| Formula | Space group | Case | Theory | ⟨dNN⟩ [Å] | Shortest Te nearest-neighbour distance [Å] | Maximum first-shell bond length around tellurium [Å] |
|---|---|---|---|---|---|---|
| Pt4SSe4Te3 | P3m1 | +1.5% biaxial strain in the (0001) plane, other dimensions held | PBE+D3(BJ) | 2.595 | 2.648 | 2.682 |